## cubic LaSb<sub>3</sub> (space group Pm-3m)
r2SCAN+rVV10 results
average QTAIM atomic volume of La: 22.2 Å^3
average QTAIM atomic volume of Sb: 29.7 Å^3

## tetragonal Ag<sub>2</sub>ZrF<sub>6</sub> (space group P4<sub>2</sub>/mnm)
r²SCAN results
linear pressure coefficient of E<sub>g</sub>: -42.4 meV/GPa
calculated dE_g/d ln V: 2.02 eV
calculated dE_g^dir/d ln V: 2.02 eV
modulus of hydrostatic compression: 47.6 GPa

## hexagonal Sc<sub>3</sub>PdZn<sub>3</sub>Ge<sub>2</sub> (space group P-62m)
r²SCAN results
perceptual lightness L*: 75
CIE a*: 3
CIELAB yellow-blue coordinate b*: -2
C*<sub>ab</sub>: 4

## hexagonal ScAg<sub>4</sub>In (space group P6/mmm)
r²SCAN results
Sc 3d PDOS per atom integrated over occupied states: 1.8
Sc 3d-band center vs. E<sub>F</sub> (occupied states): -1.79 eV
Ag 4d PDOS per atom integrated over occupied states: 9.8
Ag 4d-band center vs. E<sub>F</sub> (occupied states): -4.95 eV
In 5s PDOS per atom integrated over occupied states: 1.4
In 5s-band center vs. E<sub>F</sub> (occupied states): -5.62 eV

## hexagonal Lu<sub>2</sub>Co<sub>12</sub>P<sub>7</sub> (space group P-6)
r²SCAN results
Lu 5d PDOS per atom integrated over occupied states: 2.6
Lu 4f PDOS per atom integrated over occupied states: 14
Lu 4f-band center vs. E<sub>F</sub> (occupied states): -4.63 eV
Co 3d PDOS per atom integrated over occupied states: 7.9
Co 3d-band center vs. E<sub>F</sub> (occupied states): -2.28 eV
P 3p PDOS per atom integrated over occupied states: 3.7

## trigonal BaEuZn<sub>2</sub>O<sub>2</sub>Se<sub>2</sub> (space group P3m1)
r²SCAN results
enthalpy of formation: -1.98 eV/atom

## rhombohedral KCa<sub>2</sub>AtO<sub>6</sub> (space group R3)
r2SCAN + spin-orbit coupling results
valence-band spin-splitting energy: 0.00 meV
spin-orbit-induced spin splitting in the conduction band: 0.00 meV

## triclinic KNa<sub>2</sub>P<sub>3</sub>O<sub>6</sub>N<sub>3</sub>H<sub>3</sub>·2H<sub>2</sub>O (space group P-1)
r²SCAN results
atomic volume: 10.5 Å^3/atom

## FeCu2 (space group I4/mmm)
r²SCAN results
DOS at the Fermi level: 0.49 per eV per atom

## tetragonal Sc<sub>2</sub>PdZn (space group P4/mmm)
r²SCAN results
Im ε<sub>inter</sub> at ħω = 3 eV: 7.3
Im ε<sub>inter</sub> at ħω = 5 eV: 10

## rhombohedral Rb<sub>4</sub>SrF<sub>6</sub> (space group R-3c)
r²SCAN results
EFG tensor eigenvalue V<sub>zz</sub> for Sr: -0.25 ×10²¹ V/m²
asymmetry parameter of the electric field gradient at Sr: 0.00
modulus of the strontium nuclear quadrupole coupling e²Qq/h: 1.87 MHz
frequency of the uppermost Sr NQR line: 0.312 MHz
EFG tensor eigenvalue V<sub>zz</sub> for F: -0.67 ×10²¹ V/m²
asymmetry parameter of the electric field gradient at F: 0.87

## cubic TiV<sub>2</sub>Al (space group F-43m)
r2SCAN + spin-orbit coupling results
orbital moment per Ti atom (M ∥ a): -0.006 μ_B

## tetragonal ScRhPtSn (space group I-4m2)
r²SCAN results
calculated electronic band gap E<sub>g</sub> with SOC included: 0.00 eV

## tetragonal TlNdMo<sub>2</sub>O<sub>8</sub> (space group P4/nnc)
r²SCAN results
bulk modulus: 53 GPa

## orthorhombic Hf<sub>2</sub>NiC (space group Cmcm)
r²SCAN results
average QTAIM atomic volume of Hf: 12.9 Å^3
average QTAIM atomic volume of Ni: 17.0 Å^3
average QTAIM atomic volume of C: 14.7 Å^3

## monoclinic Cs<sub>2</sub>TlYBr<sub>6</sub> (space group P2<sub>1</sub>/c)
r2SCAN+rVV10 results
enthalpy of formation: -1.91 eV/atom

## Na2AgAlP2 (space group Ibam)
r²SCAN results
closest Al–P contact distance: 2.42 Å
closest Ag–P contact distance: 2.69 Å
closest Na–P contact distance: 2.93 Å

## monoclinic RbVCl<sub>6</sub> (space group C2/m)
r2SCAN+rVV10 results
ΔE<sub>hull</sub>: 51 meV per atom
cohesive energy: 3.24 eV/atom
ρ: 2.61 g/cm³

## orthorhombic Mn<sub>5</sub>Al (space group Cmmm)
r²SCAN results
reflectance at 450 nm: 49 %
reflectance at 550 nm: 51 %
reflectance at 633 nm: 54 %
reflectance at 650 nm: 54 %

## hexagonal HoAl<sub>3</sub>C<sub>3</sub> (space group P6<sub>3</sub>/mmc)
r2SCAN shifted to the HSE06 gap results
RI at 589 nm (polarization ⊥ c): 3.49
n<sub>c</sub>(589 nm): 4.05

## La3YCu2 (space group Pmc21)
r²SCAN results
enthalpy of formation: -0.12 eV/atom

## Ca3LaY2Te6 (space group C2/m)
r2SCAN+rVV10 results
bare Drude plasma energy: 3.78 eV
minimum Drude plasma frequency over polarization directions: 3.10 eV
lowest plasmon frequency: 1.58 eV
optical transparency window width ΔE above the plasmon: 0.00 eV
solar energy absorption of an opaque layer: 64 %
daylight transmission at 10 nm thickness: 81 %

## monoclinic EuSi(PO<sub>4</sub>)<sub>2</sub> (space group C2/m)
r²SCAN results
magnetic moment: 0.58 Bohr magnetons per atom

## YPd7Sb2 (space group I4/mmm)
r²SCAN results
bare Drude plasma energy: 4.19 eV
minimum Drude plasma frequency over polarization directions: 4.11 eV
plasmonic figure of merit −ε′/ε″ at 633 nm: 0.04
solar energy absorption of an opaque layer: 43 %
daylight transmission at 10 nm thickness: 21 %
hyperbolic bandwidth: 0.00 eV